amorphous In-Ga-Zn oxide (In:Ga:Zn = 1:4:1), In atom (neighbours O at 2.04, 2.08, 2.09, 2.13 and 2.16 Å; nearest metal Ga at 2.89 Å; 4.88 Å from the defect) at an O vacancy (charge +1; the missing O was bonded to 1 In, 1 Ga and 1 Zn; nearest metals Ga at 1.7 Å, In at 2.0 Å, Zn at 2.5 Å, Ga at 3.2 Å and Ga at 3.5 Å)
functional: DFT-r2SCAN
remark: a learned potential made the glass; this form is never the stable one in HSE06
integrated s spin density within the atom's PAW sphere: 0.002 electrons
p-orbital spin population in the atom's PAW sphere: 0.001 electrons
d-orbital spin population in the atom's PAW sphere: 0.001 electrons

amorphous In-Ga-Zn oxide (In:Ga:Zn = 4:1:1), O atom (of a hydroxyl; neighbours In at 2.12 Å (which has 5 O), In at 2.21 Å (6 O), Zn at 2.36 Å (5 O); H at 0.984 Å; 0.98 Å from the defect) at interstitial H (charge +1; as a hydroxyl; nearest metals Ga at 2.5 Å, In at 2.5 Å, In at 2.5 Å, Zn at 2.7 Å and In at 3.3 Å)
functional: LAK with a full core hole on r2SCAN geometries
remark: such values missed their lab check; a learned potential made the glass
change in oxygen K-edge X-ray absorption onset energy from that of the same atom without the defect: 2.06 eV
defect-induced shift of the same atom's O K-edge absorption centroid: 0.99 eV

amorphous In-Ga-Zn oxide (In:Ga:Zn = 1:3:2), O atom (neighbours Ga at 1.87 Å (which has 5 O), Ga at 1.90 Å (4 O), Zn at 1.98 Å (4 O); 3.96 Å from the defect) at an O vacancy (charge +2; the missing O was bonded to 1 In, 1 Ga and 1 Zn; nearest metals In at 2.2 Å, Ga at 2.5 Å, Zn at 2.7 Å, Zn at 3.0 Å and Ga at 3.8 Å)
functional: DFT-r2SCAN
remark: not checked against measurements; a learned potential made the glass; includes a lasting rearrangement of the glass; without the cell's charged background, about 0.2 eV higher per unit of positive charge; with the core hole its sign may differ
initial-state oxygen 1s core-electron binding energy minus its mean value in the film without defects: 0.30 eV
initial-state O 1s core-level shift (CLS) from the same atom's binding energy in the pristine structure: 0.68 eV

amorphous indium zinc oxide (In:Zn = 1:5 in atomic ratio) with interstitial oxygen, site-averaged
functional: DFT-HSE06
remark: a learned potential made the glass; not checked against measurements, and a related check on crystals missed; the RPA puts such levels lower in energy
charge-state transition level (0/-2) under the CBM: 0.72 eV

amorphous In-Ga-Zn oxide (In:Ga:Zn = 2:1:1), O atom (bonded to 2 In, 1 Ga and 1 Zn; 2.93 Å from the defect) at an O vacancy (charge +2; the missing O was bonded to 2 In, 1 Ga and 1 Zn; nearest metals In at 2.1 Å, Zn at 2.4 Å, Ga at 2.4 Å, In at 2.7 Å and In at 3.5 Å)
functional: DFT-r2SCAN
remark: not checked against measurements; a learned potential made the glass; the structure isn't a minimum in HSE06; without the cell's charged background, about 0.2 eV higher per unit of positive charge; with the core hole its sign may differ
initial-state oxygen 1s core-electron binding energy minus its mean value in the film without defects: 0.70 eV
initial-state O 1s core-level shift (CLS) from the same atom's binding energy in the pristine structure: 0.31 eV

non-crystalline SiO2 carrying 4.1 OH per nm² of surface, B atom (bonded to 3 Cl, and to O of the surface) of intact adsorbed BCl3, θ = 0.69 nm⁻²
functional: PBEsol ΔSCF on r2SCAN+rVV10 geometries
remark: not checked against measurements; one small patch, and a learned potential made the glass; the surface is metastable, as it has a lower form
ΔBE(B 1s) vs. gas-phase BCl3 (reference B bonded to 3 Cl): -0.86 eV

β-Ga2O3 (C2/m) with 2.78% Cl occupancy of the O sublattice (N_Cl = 1.6×10²¹ cm⁻³), charge-neutral periodic doping, site bonded to 3 gallium atoms (1 tetrahedral), cell fixed to the undoped r2SCAN lattice, dopant site symmetry m, no spin-orbit interaction
functional: HSE06 on r2SCAN geometries
remark: not checked against measurements
number of free electrons per dopant atom: 1
calculated forbidden energy gap of the dopant-free host: 4.149 eV

gas-phase dissociative electron attachment e⁻ + VO(OiPr)2 → V(OiPr)2⁻ + O
functional: ωB97M-V//ωB97X-D3(BJ)
remark: not checked against measurements
thermodynamic energy threshold E_thr at 0 K: 5.35 eV

the fourth transition state in the aqueous cleavage of the Si-O bond of Si(OSiH3)3-OH (a cluster model of SiO2) by water, 3 further explicit waters, in pure water, associative path; at this point: Si-O breaks
functional: B3LYP-D4/C-PCM
internuclear distance of the scissile Si–O bond to the leaving group: 2.249 Å
unsigned wavenumber of the imaginary mode: 110 cm^-1

tetragonal TaP [#109]
functional: DFT-r2SCAN
remark: not checked against measurements
area-normalised bulk conductance in the ballistic limit ([010] direction, 300 K): 0.0511 ×10¹⁵ S/m²

freestanding HfO2 membrane with (110) faces and 8 cation layers, derived from the monoclinic P21/c polymorph, surface loading of 1 H2O for every 38 Å² of each face
functional: r2SCAN+rVV10
remark: not checked against measurements
interlayer separation Δz between cation planes 1 and 2 (plane 1 at the surface, two-face average): 1.337 Å
interlayer separation Δz between cation planes 2 and 3 (plane 1 at the surface, two-face average): 2.200 Å
interlayer separation Δz between cation planes 3 and 4 (plane 1 at the surface, two-face average): 1.458 Å
interlayer separation Δz between cation planes 4 and 5 (plane 1 at the surface, two-face average): 2.143 Å

stack of MoS2, WS2 and WS2 (bottom to top) in AbA BaB CbC stacking, stacking listed bottom to top, anions in uppercase, layers strained to a common in-plane lattice constant
functional: HSE06 on r2SCAN+rVV10 geometries
remark: not checked against measurements
calculated VBM–CBM gap: 1.45 eV

a-Al2O3-coated a-InGaZnO4, In atom (bonded to 4 O at 2.05 to 2.18 Å and 1 N at 2.19 Å; bonded to the added N; 1.0 Å into the amorphous InGaZnO4 from the interface) at an O vacancy with added N (charge +2; spin moment 1 μB; 2.6 Å into the amorphous InGaZnO4 from the interface) in a stack
functional: r2SCAN ΔSCF on HSE06 geometries
remark: atoms' shifts narrowly missed their lab check; one small model of the interface; the mean of any spin-split line; includes a wider rearrangement of the stack; atoms move off their sites
ΔBE (In 3d, same atom, with defect minus without): -0.14 eV

formation of Mo(NH)Cl3* and H* from Mo(NH2)Cl3* on the Mo/N-terminated β-Mo2N(001) slab
functional: harmonic transition-state theory on RPBE//rev-vdW-DF2
log₁₀ of the forward rate constant kf (s⁻¹) at 200 °C: 0.6
log₁₀ of the forward rate constant kf (s⁻¹) at 300 °C: 2.8
log₁₀ of the forward rate constant kf (s⁻¹) at 400 °C: 4.4

reaction Ir(EtCp)(chd)(g) + 3/2 HCHO(g) → Ir(s) + C6H6(g) + 7/2 C2H4(g) + 3/2 CO(g), chd: 1,3-cyclohexadiene
functional: ωB97M(2) with measured sublimation enthalpies
remark: the same calculation in ωB97M-V missed its lab check
ΔHr at 298 K: 1.60 eV

N on O's site in a stack of amorphous HfO2 between TaN(001) electrodes with 4.8 more O per nm², 2.1 Å from the outermost electrode layer at interface 1, site with 2 Hf + 1 Ta nearest neighbours, areal density 8.0×10¹³ cm⁻²
functional: DFT-PBEsol
remark: one site in one model; includes a wider rearrangement of the stack; not checked against measurements
formation energy with EF at the electrode Fermi level, relative to N2 and O2 molecules: 2.90 eV

AlH3(N(CH3)3) adsorbed on Ru(0001) precovered with 13.8 Al per nm², 1.02 nm² cell
functional: rev-vdW-DF2
remark: an adsorbed state may be short-lived
Bader charge on the adsorbate (net): -1.22 e
Δφ on adsorption: -1.82 eV
highest adsorbate normal-mode frequency (harmonic approximation): 3042 cm^-1

anatase-type TiO2 containing 1 oxygen vacancy and 2 Ti-site Er for every 12 formula units, lowest-energy configuration found, zero stress, space group P1, axes of the ideal anatase cell with a ≤ b
functional: r2SCAN+rVV10
remark: this method missed its lab check; the cell is polar, so this may be a frozen ferroelectric's response
polar soft-mode frequency ωSM along a: 101 cm^-1
soft-mode frequency along the b axis: 132 cm^-1
frequency of the c-polarised soft phonon: 367 cm^-1
fraction of the a-axis ionic permittivity due to the soft mode: 0.11
fractional soft-mode contribution to ε_ion along b: 0.12
soft-mode share of the c-axis lattice permittivity: 0.24

vanadium-doped tetragonal HfO2 (P42/nmc), 12.5% of cation sites occupied by V, with compensating vacancies on 3.12% of cation sites, σ = 0, single SQS configuration, Hf27V4O64
functional: DFT-HSE06
remark: the same calculation in r2SCAN+rVV10 missed its lab check; the tetragonal cell is distorted, and is tetragonal only on average
mean strain-clamped static permittivity, electronic plus ionic: 28.4
lowest eigenvalue of the clamped static dielectric tensor: 20.2
intermediate principal component of the static permittivity tensor (clamped): 28.0
ε_max^S (static, largest principal value): 36.9

cubic diamond (C), point defect Cu_C, total magnetic moment 2 μB for q = +1 and 3 μB for q = 0
functional: HISS
remark: the spin is unsure; from an extrapolated curve; such barriers missed their lab check, and real ones can be far lower
classical hole-capture energy barrier from the crossing of the configuration-coordinate curves, initial charge 0: 0.99 eV

gas-phase reaction InMe2(nBu) → InHMe2 + C4H8, C4H8: 1-butene
functional: PBE0-D3(BJ)
remark: not checked against measurements
reaction enthalpy change, ΔH_rxn (298 K): 102.8 kJ/mol
entropy of reaction at 298 K and 1 bar: 155 J/(mol K)

reaction Mo(acac)2* + O* → Mo(acac)* + CH3C(O)2CHC(CH3)O* on Mo(110), acac: acetylacetonate
functional: harmonic transition-state theory on optB88-vdW//rev-vdW-DF2
remark: the same calculation in rev-vdW-DF2 missed its lab check on barriers; the saddle has no imaginary mode on a rigid slab; the saddle is only one stage's, and another may be higher; DFT didn't follow the whole path
log10(kf/s⁻¹) at 200 °C, per site at unit coverages: -18.8
log10(kf/s⁻¹) at 300 °C, per site at unit coverages: -13.5
log10(kf/s⁻¹) at 400 °C, per site at unit coverages: -9.8
log10 of the reverse rate constant in s⁻¹ at 300 °C, per site at unit coverages: 0.6

Al + I system (two neutral atoms in free space), lowest electronic state found, relative to the separated-atom limit
functional: scalar-relativistic Hartree-Fock
remark: not checked against measurements
energy relative to the separated atoms at R = 0.25 Å: 7390.3 eV
energy relative to the separated atoms at R = 0.3 Å: 4933.8 eV
energy relative to the separated atoms at R = 0.35 Å: 3430.0 eV
energy relative to the separated atoms at R = 0.4 Å: 2422.6 eV
energy relative to the separated atoms at R = 0.45 Å: 1756.8 eV
energy relative to the separated atoms at R = 0.5 Å: 1309.7 eV

cleavage of the Ge–Si bond by aqueous F⁻ in the GeH(OH)2-SiH3 cluster model of SiGe, 1 M etchant, 3 more waters treated explicitly, associative channel
functional: ωB97M-V/SMD//B3LYP-D4
remark: this method missed its lab check
ΔGRC relative to isolated reactants (T = 25 °C): 23.9 kJ/mol
Gibbs free energy of the first transition state (Ge-F bond formation) relative to the separated reactants at 25 °C: 42.7 kJ/mol
ΔG for forming the first intermediate, an adduct, from the separate reactants at 25 °C: 31.0 kJ/mol
ΔG‡(TS2) with respect to the separated reactants for Ge–Si bond scission at 25 °C: 131.1 kJ/mol
ΔG of the second intermediate vs. separated reactants (bond broken, new group bound to the center, 25 °C): 124.3 kJ/mol
free energy of the H-transfer transition state TS3 relative to the isolated reactants at 25 °C: 129.4 kJ/mol

a-InGaZnO4 (cooling rate 270 K/ps), O atom (bonded to 2 In, 1 Ga and 1 Zn; 3.92 Å from the defect) at interstitial H (charge -1; as a hydroxyl; nearest metals Ga at 2.2 Å, Ga at 2.3 Å, Ga at 2.6 Å, Zn at 2.7 Å and Ga at 2.8 Å)
functional: DFT-r2SCAN
remark: such values missed their lab check; a learned potential made the glass; metals trap two of the electrons, and in HSE06 such forms are almost never as stable as charge +1; includes a lasting rearrangement of the glass
¹⁷O quadrupole coupling constant (C_Q): -1.94 MHz
electric-field-gradient (EFG) asymmetry η: 0.87

SiH2I adsorbed on Si-terminated Mo5Si3(110)
functional: r2SCAN+rVV10//rev-vdW-DF2
remark: the same calculation in rev-vdW-DF2 missed its lab check
ΔEf (vs. SiH4(g), HI(g), H2(g)): -2.40 eV

Nb,N-codoped polar orthorhombic Hf0.5Zr0.5O2 (Pca2₁) with Nb on 6.25% of cation sites and N on 3.12% of anion sites, 0 GPa, Hf15Zr15Nb2O62N2 quasirandom supercell, single configuration, single domain, 1-axis on the long axis, 3-axis on the polarization vector as defined from cubic fluorite
functional: DFT (LDA)
remark: not checked against measurements
piezoelectric charge coefficient (d33): -2.5 pm/V
piezoelectric charge coefficient (d31): -1.8 pm/V
piezoelectric charge coefficient (d32): -2.5 pm/V
piezoelectric charge coefficient (d15): -2.6 pm/V
piezoelectric charge coefficient (d24): 9.1 pm/V
film piezoelectric modulus d33,f under substrate clamping, along c: -3.97 pm/V

fluorinated α-Al2O3(0001) with 15.3×10¹⁴ F/cm², reaction Al(CH3CN)2* + 3 F* → Al vacancy + AlF3(CH3CN)2(g) at a top Al atom (originally bonded to 3 O and 3 F), in-plane supercell area: 1.37 nm2
functional: RPBE//r2SCAN+rVV10
remark: not checked against measurements; a state may be metastable
energy cost of releasing the etch product from the surface into the gas phase: 0.37 eV

NaCl-type AlN with Hf on 6.25% of cation sites, compensated by 2.08% cation-site vacancies, σ = 0, single SQS configuration, Al44Hf3N48
functional: HSE06 on r2SCAN+rVV10 geometries
remark: not checked against measurements
ΔEv relative to wurtzite (anion alignment): -0.52 eV
conduction-band offset relative to the wurtzite phase, aligned at the anions: -0.75 eV

cubic PtAl2 [#225], point defect Al_i
functional: RPBE + defect scattering theory
remark: not checked against measurements
dρ_0/dc (c → 0): 2.90 μΩ cm per at.%

the gas-phase dissociative electron attachment e⁻ + HfCl3(NEt2) → HfCl2(NEt2) + Cl⁻
functional: PBE0-D3(BJ)//ωB97X-D3(BJ)
remark: not checked against measurements
thermodynamic energy threshold E_thr at 0 K: 1.75 eV

single Al impurity atom in low-density glassy SiO2, most stable site in each amorphous cell, cell-averaged
functional: DFT-r2SCAN
remark: not checked against measurements; the glass is a bond-switching model
charge-state transition level (+1/0) referenced to the VBM: 4.01 eV